{"compound": "F interstitial in amorphous In-Ga-Zn-O (In:Ga:Zn = 2:1:2)", "system": "at a site where it rests at charge -1 as a fluoride ion, with F bonded to Zn at 1.97 Å, In at 2.32 Å, Fermi level at the conduction band minimum, against ½F2", "method": "HISS", "remark": "a learned potential made the glass; not checked against measurements; one site in one model", "formation energy (charge -1) [eV]": -3.46}
{"compound": "reaction of ReF₆ with SiH₄ to form Re(SiH₃)F₅ and HF in the gas phase", "method": "CCSD(T)//ωB97X-D3(BJ)", "remark": "not checked against measurements; strong spin-orbit coupling is left out", "reaction enthalpy at 298 K [kJ/mol]": 34.8}
{"compound": "free pair of neutral manganese and indium atoms", "system": "lowest electronic state found, the interaction energy over the bare nuclei's repulsion", "method": "scalar-relativistic r2SCAN", "remark": "not checked against measurements", "screening function (0.7 Å apart)": 0.0236, "screening function (0.8 Å apart)": 0.0163, "screening function (0.9 Å apart)": 0.0117, "screening function (1 Å apart)": 0.00858, "screening function (1.1 Å apart)": 0.00627, "screening function (1.2 Å apart)": 0.00457}
{"compound": "gas-phase reaction NiCl2(thf) → NiCl2 + THF", "system": "thf: tetrahydrofuran", "method": "PBE0-D3(BJ)", "remark": "this method missed its lab check", "bond dissociation enthalpy at 298 K [kJ/mol]": 94.5, "reaction entropy at 298 K and 1 bar [J/(mol K)]": 137}